Computed values

With DFT-PBE, we obtain for Ti₂ZrO (Cmmm) (+1.8% shear, axes [001] and [100]) a density of states within about 0.2 eV of the Fermi level of 0.725 states/eV per atom, an energy relative to the unstrained cell of 0.828 meV/atom and a shear stress of 0.916 GPa.